HSE06-D3(BJ) gives the band of the Si-O stretch of OH bonded to Si (mixed with the bend of OH bonded to Si; motion of the slab's own bonds; 8 modes per cell) at the reacting site before the step O-H* + HfI4 → O-HfI3* + HI on hydroxylated (101) face of α-cristobalite SiO2 with 4.9 OH nm⁻² present as single silanols (1.6 nm² cell) a mean bond length ⟨r⟩ of the stretching bonds of 1.627 angstrom.